{"formula": "(110)-oriented Ni2ZnCu surface", "sg": "Fm-3m, cubic", "case": "thickness t = 8.0 Å", "xc": "DFT (PBEsol)", "remark": "doubtful", "density of states within about 0.2 eV of the Fermi level [states/eV per atom]": 0.559}
{"formula": "TiO", "case": "(11-20) surface slab, ~8 Å thick", "xc": "rVV10", "density of states within about 0.2 eV of the Fermi level [states/eV per atom]": 0.765}
{"formula": "(11-20)-oriented Hf4C3N surface", "sg": "R-3m, rhombohedral", "case": "thickness t = 4.9 Å", "xc": "DFT (PBEsol)", "density of states within about 0.2 eV of the Fermi level [states/eV per atom]": 0.476}
{"formula": "orthorhombic OsB2", "sg": "Pmmn, orthorhombic", "xc": "DFT (PBE)", "density of states within about 0.2 eV of the Fermi level [states/eV per atom]": 0.204}
{"formula": "(001)-oriented C49 TiSi2 surface", "sg": "Cmcm, orthorhombic", "case": "thickness t = 10.6 Å", "xc": "DFT (PBEsol)", "density of states within about 0.2 eV of the Fermi level [states/eV per atom]": 0.319}
{"formula": "Ti2Pd3", "sg": "Cmcm", "case": "(001) surface, 6.8 Å film", "xc": "DFT (PBEsol)", "density of states within about 0.2 eV of the Fermi level [states/eV per atom]": 0.966}
{"formula": "(11-20)-oriented PdAg3 surface", "sg": "P-6m2, hexagonal", "case": "thickness t = 7.1 Å", "xc": "DFT (PBE)", "remark": "doubtful", "density of states within about 0.2 eV of the Fermi level [states/eV per atom]": 0.362}
{"formula": "Ta2CAl", "sg": "R-3m, rhombohedral", "xc": "DFT (PBE)", "density of states within about 0.2 eV of the Fermi level [states/eV per atom]": 0.648, "mean Fermi velocity [10⁵ m/s]": 4.090}
{"formula": "(111)-oriented Pd surface", "sg": "Fm-3m, cubic", "case": "thickness t = 13.4 Å", "xc": "DFT (PBE)", "density of states within about 0.2 eV of the Fermi level [states/eV per atom]": 2.218}
{"formula": "(100)-oriented VWN2 surface", "sg": "Imm2, orthorhombic", "case": "thickness t = 5.6 Å", "xc": "r2SCAN+SOC", "density of states within about 0.2 eV of the Fermi level [states/eV per atom]": 0.645}
{"formula": "CdI2-type TiTe2", "case": "2D slab, 5-layer stack", "xc": "r2SCAN+D3(BJ)-ATM+SOC", "density of states within about 0.2 eV of the Fermi level [states/eV per atom]": 0.422}
{"formula": "(110)-oriented full-Heusler TiAlRu2 surface", "case": "thickness t = 6.4 Å", "xc": "DFT (PBE)", "density of states within about 0.2 eV of the Fermi level [states/eV per atom]": 0.658}
{"formula": "Cu3Ga", "sg": "P63/mmc", "case": "(0001) surface, 4.3 Å film", "xc": "WC+SOC", "remark": "doubtful", "density of states within about 0.2 eV of the Fermi level [states/eV per atom]": 0.266}
{"formula": "TaNbC", "case": "(11-20) surface slab, ~9 Å thick", "xc": "DFT (PBE)", "density of states within about 0.2 eV of the Fermi level [states/eV per atom]": 0.588}
{"formula": "(010)-oriented AuCuSn2 surface", "sg": "Imm2, orthorhombic", "case": "thickness t = 10.5 Å", "xc": "DFT (PBE)", "density of states within about 0.2 eV of the Fermi level [states/eV per atom]": 0.559}
{"formula": "(001)-oriented rock-salt LaAs surface", "case": "thickness t = 6.1 Å", "xc": "revPBE", "remark": "doubtful", "density of states within about 0.2 eV of the Fermi level [states/eV per atom]": 0.051}
{"formula": "ZrTiSe4", "sg": "P2/m", "case": "sheet, 1 layer", "xc": "DFT (LDA)", "remark": "doubtful", "density of states within about 0.2 eV of the Fermi level [states/eV per atom]": 0.178}
{"formula": "TiOCl", "sg": "Pmmn, orthorhombic", "case": "2D slab, 2-layer stack", "xc": "DFT (r2SCAN)", "density of states within about 0.2 eV of the Fermi level [states/eV per atom]": 0.506}
{"formula": "ZrSeTe", "sg": "P3m1, trigonal", "case": "2D slab, 5-layer stack", "xc": "PBE+D3(BJ)", "density of states within about 0.2 eV of the Fermi level [states/eV per atom]": 0.254}
{"formula": "tistarite (Ti2O3)", "case": "(0001) surface, thickness t = 7.0 Å", "xc": "DFT (PBE)", "density of states within about 0.2 eV of the Fermi level [states/eV per atom]": 1.262}
{"formula": "PdNiSi2", "sg": "Pmn21", "xc": "DFT (r2SCAN)", "density of states within about 0.2 eV of the Fermi level [states/eV per atom]": 0.249}
{"formula": "(11-20)-oriented In2GaTe2Se surface", "sg": "P3m1, trigonal", "case": "thickness t = 4.2 Å", "xc": "revPBE", "density of states within about 0.2 eV of the Fermi level [states/eV per atom]": 0.289}
{"formula": "(0001)-oriented Ni3Sn surface", "sg": "P63/mmc, hexagonal", "case": "thickness t = 6.3 Å", "xc": "DFT (PBE)", "remark": "doubtful", "density of states within about 0.2 eV of the Fermi level [states/eV per atom]": 1.036}
{"formula": "(010)-oriented TaNbW2O8 surface", "sg": "Cmmm, orthorhombic", "case": "thickness t = 7.0 Å", "xc": "DFT (LDA)", "density of states within about 0.2 eV of the Fermi level [states/eV per atom]": 0.349}
{"formula": "(010)-oriented CoNiGeSi surface", "sg": "Pmc21, orthorhombic", "case": "thickness t = 17.4 Å", "xc": "DFT (PBE)", "density of states within about 0.2 eV of the Fermi level [states/eV per atom]": 0.358}
{"formula": "(110)-oriented TiRuAgAl surface", "sg": "F-43m, cubic", "case": "thickness t = 6.6 Å", "xc": "DFT (PBE)", "density of states within about 0.2 eV of the Fermi level [states/eV per atom]": 0.756}
{"formula": "InBi", "sg": "P4/nmm, tetragonal", "xc": "PW91", "density of states within about 0.2 eV of the Fermi level [states/eV per atom]": 0.271, "mean Fermi velocity [10⁵ m/s]": 6.609}
{"formula": "(100)-oriented Cu3Sn surface", "sg": "Pmmn, orthorhombic", "case": "thickness t = 6.5 Å", "xc": "DFT (PBE)", "density of states within about 0.2 eV of the Fermi level [states/eV per atom]": 0.375}
{"formula": "Co", "sg": "Fm-3m", "case": "(001) surface, 3.5 Å film", "xc": "DFT (PBE)", "density of states within about 0.2 eV of the Fermi level [states/eV per atom]": 1.205, "spin polarisation near the Fermi level [%]": -74.52, "largest spin moment on one atom [μB]": 1.802}
{"formula": "(110)-oriented Fe2CoNi surface", "sg": "P4/mmm, tetragonal", "case": "thickness t = 8.2 Å", "xc": "DFT (PBE)", "density of states within about 0.2 eV of the Fermi level [states/eV per atom]": 0.808, "spin polarisation near the Fermi level [%]": -63.40, "largest spin moment on one atom [μB]": 2.924}
{"formula": "(111)-oriented face-centered cubic Ru surface", "case": "thickness t = 8.7 Å", "xc": "WC", "density of states within about 0.2 eV of the Fermi level [states/eV per atom]": 1.614}
{"formula": "(100)-oriented TiVO4 surface", "sg": "I-4m2, tetragonal", "case": "thickness t = 3.8 Å", "xc": "DFT (PBE)", "density of states within about 0.2 eV of the Fermi level [states/eV per atom]": 0.572, "spin polarisation near the Fermi level [%]": 77.70, "largest spin moment on one atom [μB]": 0.496}